[HSE06 hybrid DFT] Ba2AuP in R-3m, (11-20) surface, 4.6 Å film: average nearest-neighbor distance = 3.040 angstrom, distance between the top and bottom atomic planes of the slab = 2.479 angstrom, shortest interatomic distance = 2.962 angstrom
[r2SCAN meta-GGA] PbPo in Fm-3m, neutral O interstitial, 32-atom cell: displacement d_max of the most displaced host atom = 0.550 angstrom
[HISS] Sc2Hf3NbN6 in C2/m, neutral Sc on the Hf site (site 2 of 2), 36-atom cell: N(E) within ~0.4 eV of EF = 0.203 states/eV per atom
[optB88-vdW] orthorhombic iron tetraboride, Fe-site Al, 1 in 8: N(E) within ~0.4 eV of EF = 0.336 states/eV per atom
[MACE-MPA-0 (machine-learned potential)] Rb3K2AuBi2 in R-3m, neutral Au-site vacancy, 32-atom cell, from the pure elements: formation energy = 1.05 eV
[r2SCAN+SOC] diantimony tritelluride in Fdd2, Sb-site Pb, 1 in 12 (remark: doubtful: it includes the strain energy of another functional's geometry): substitution energy E_sub = -0.50 eV
[r2SCAN meta-GGA] FeRh4ZnSnPb in I-4m2: volume = 15.4 Å³ per atom
[HSE06 hybrid DFT] V5MoMn4 in P4/mmm: N(E) within ~0.2 eV of EF = 0.387 states/eV per atom
[DFT (PBEsol)] La2O3 in R-3c: calculated Eg (direct) = 3.974 eV [observed: La2O3 (C-form, Ia-3): optical gap = 5.6 eV (film, onset of strong absorption, UV absorption edge)]
[r2SCAN+D3(BJ)-ATM] BaCu2GaSe4 in I-42m: N(E) within ~0.4 eV of EF = 0.378 states/eV per atom
[r2SCAN meta-GGA] β-tridymite SiO2 in P63/mmc (remark: doubtful): hole effective mass (harmonic mean over directions) = 1.471 m₀
[r2SCAN meta-GGA] SrLaVO4 in Cmcm: volume = 13.4 Å³ per atom
[HISS] TiWNi2Si2 in P21/m: N(E) within ~0.4 eV of EF = 0.366 states/eV per atom
[optPBE-vdW] Ti4Mo3(010) slab in Cm, 6.3 Å film: workfunction = 3.86 eV
[r2SCAN+D3(BJ)-ATM] chalcopyrite silver thioaluminate, Al-site Rh, 1 in 8: calculated largest gap near EF = 0.825 eV, calculated highest occupied to lowest unoccupied eigenvalue gap = 0.000 eV [observed: undoped AgAlS2 (chalcopyrite, I-42d): band gap = 3.13 eV]
[r2SCAN meta-GGA] Hf2Ta3VC6 in P3m1: N(E) within ~0.4 eV of EF = 0.288 states/eV per atom
[PET-MAD-S 1.6 (machine-learned potential)] RaCoN3 in C2/m (remark: without LO-TO splitting): highest-frequency Γ mode without LO–TO splitting = 1789 cm-1
[r2SCAN meta-GGA] NbGaF6 in P312, neutral Ga interstitial, 24-atom cell: net spin magnetic moment per cell = 1 μ_B, maximum local spin moment = 0.331 μ_B
[HSE06 hybrid DFT] rock-salt CdS in Fm-3m, V substituting for Cd, 12.5% V (remark: doubtful): calculated largest gap near EF = 0.812 eV [observed: undoped CdS (wurtzite, zincblende): band gap = 2.42 eV (300 K, direct)]
[r2SCAN meta-GGA] Ta2Co3Cu3(010) slab in Cm, 3.6 Å film: N(E) within ~0.2 eV of EF = 0.397 states/eV per atom, spin polarisation near the Fermi level = -21.70 %, maximum local spin moment = 1.720 μ_B
[MACE-MPA-0 (machine-learned potential)] Y2Ti2Ga2B in C2/m: E_form = -0.33 eV/atom
[PBEsol+DMFT] half-Heusler ScNiBi(110) slab, 6.5 Å film: max. long-lived d moment (PM state) = 0.030 μ_B, largest instantaneous d-shell moment m_inst = 0.957 μ_B
[HSE06 hybrid DFT] CoNiAs in P-62m (remark: doubtful: it includes the strain energy of another functional's geometry): E_form = -0.05 eV/atom
[r2SCAN meta-GGA] WMo4S10 in Cm, sheet, 2 layers: hole effective mass (harmonic mean over directions) = 1.010 m₀